Calculated properties

With r2SCAN meta-GGA, we obtain for CaLa2Ag6 (P6/mmm) a colour parameter L* of 83, a CIE a* of -1, a CIELAB b* of 12 and a C* (CIELAB color) of 12.

With r2SCAN meta-GGA, we obtain for Cs<sub>2</sub>RbCdF<sub>6</sub> (Fm-3m, no. 225) a colour parameter L* of 46, a CIE a* of -34, a CIELAB b* of 25 and a C* (CIELAB color) of 42.

Calculations on Ba<sub>2</sub>Ga<sub>3</sub>Sn (Pmm2, no. 25) with r2SCAN meta-GGA yield a colour parameter L* of 70, a CIE a* of 10, a CIELAB b* of -1 and a C* (CIELAB color) of 10.

Calculations on Nb<sub>3</sub>WMn<sub>4</sub> (Pmmm, no. 47) with r2SCAN meta-GGA yield a colour parameter L* of 84, a CIE a* of -1, a CIELAB b* of 3 and a C* (CIELAB color) of 3.

With r2SCAN meta-GGA, we obtain for CaZr<sub>4</sub>Zn<sub>5</sub> (P4/mmm, no. 123) a colour parameter L* of 79, a CIE a* of -2, a CIELAB b* of 2 and a C* (CIELAB color) of 3.

Calculations on Sc<sub>2</sub>MgPt<sub>2</sub> (P4/mbm, no. 127) with r2SCAN meta-GGA yield a colour parameter L* of 77, a CIE a* of 5, a CIELAB b* of 5 and a C* (CIELAB color) of 7.

Calculations on ScCu<sub>8</sub>Au<sub>3</sub> (P3m1, no. 156) with r2SCAN meta-GGA yield a colour parameter L* of 81, a CIE a* of 3, a CIELAB b* of -2 and a C* (CIELAB color) of 4.

Calculations on La2Zn3AlGe4 (P-4m2) with r2SCAN meta-GGA yield a colour parameter L* of 82, a CIE a* of 0.00, a CIELAB b* of 1 and a C* (CIELAB color) of 1.

With r2SCAN meta-GGA, we obtain for B2 GdZn a colour parameter L* of 79, a CIE a* of -3, a CIELAB b* of 5 and a C* (CIELAB color) of 6.

Calculations on La<sub>2</sub>CuZn (P4/mmm, no. 123) with r2SCAN meta-GGA yield a colour parameter L* of 81, a CIE a* of -3, a CIELAB b* of 1 and a C* (CIELAB color) of 3.

With r2SCAN meta-GGA, we obtain for CaCu5-type YCu<sub>5</sub> a colour parameter L* of 83, a CIE a* of 1, a CIELAB b* of 10 and a C* (CIELAB color) of 10.

With r2SCAN meta-GGA, we obtain for Ag2Au6Zn (P42/mnm) a colour parameter L* of 92, a CIE a* of -3, a CIELAB b* of 35 and a C* (CIELAB color) of 35.

Calculations on Ba<sub>2</sub>Pt<sub>4</sub>AgSb<sub>3</sub> (P-4m2, no. 115) with r2SCAN meta-GGA yield a colour parameter L* of 76, a CIE a* of -4, a CIELAB b* of 9 and a C* (CIELAB color) of 10.

With r2SCAN meta-GGA, we obtain for Rh4Ga3Ge (P4/mmm) a colour parameter L* of 76, a CIE a* of 1, a CIELAB b* of 0.00 and a C* (CIELAB color) of 1.

With r2SCAN meta-GGA, we obtain for MoPt2Si3 (Pmc21) a colour parameter L* of 72, a CIE a* of 3, a CIELAB b* of 0.00 and a C* (CIELAB color) of 3.

Calculations on Mg<sub>4</sub>PdCu<sub>2</sub> (R-3m, no. 166) with r2SCAN meta-GGA yield a colour parameter L* of 88, a CIE a* of 2, a CIELAB b* of 6 and a C* (CIELAB color) of 6.

Calculations on Y<sub>6</sub>SiS<sub>5</sub> (C2/m, no. 12) with r2SCAN meta-GGA yield a colour parameter L* of 51, a CIE a* of -1, a CIELAB b* of -5 and a C* (CIELAB color) of 5.

With r2SCAN meta-GGA, we obtain for Mg<sub>3</sub>Rh<sub>2</sub>Ga<sub>4</sub> (C2/m, no. 12) a colour parameter L* of 76, a CIE a* of 2, a CIELAB b* of 4 and a C* (CIELAB color) of 4.

With r2SCAN+rVV10, we obtain for Y<sub>5</sub>Sb<sub>4</sub>Te (I4/m, no. 87) a colour parameter L* of 68, a CIE a* of -1, a CIELAB b* of 1 and a C* (CIELAB color) of 1.

Calculations on Y<sub>6</sub>BiSb<sub>2</sub>As<sub>3</sub> (C2/m, no. 12) with r2SCAN+rVV10 yield a colour parameter L* of 66, a CIE a* of 2, a CIELAB b* of 0.00 and a C* (CIELAB color) of 2.

Calculations on Sr<sub>2</sub>Ir<sub>4</sub>AlSi<sub>3</sub> (P-4m2, no. 115) with r2SCAN meta-GGA yield a colour parameter L* of 76, a CIE a* of 6, a CIELAB b* of 1 and a C* (CIELAB color) of 6.

Calculations on SrAg<sub>4</sub>Bi (F-43m, no. 216) with r2SCAN meta-GGA yield a colour parameter L* of 81, a CIE a* of -3, a CIELAB b* of 2 and a C* (CIELAB color) of 4.

Calculations on BaSr<sub>4</sub>Nb<sub>5</sub>O<sub>15</sub> (P4/mmm, no. 123) with r2SCAN meta-GGA yield a colour parameter L* of 63, a CIE a* of 54, a CIELAB b* of 65 and a C* (CIELAB color) of 85.

With r2SCAN meta-GGA, we obtain for Pr4C2Cl5 (Immm) a colour parameter L* of 61, a CIE a* of 8, a CIELAB b* of -7 and a C* (CIELAB color) of 10.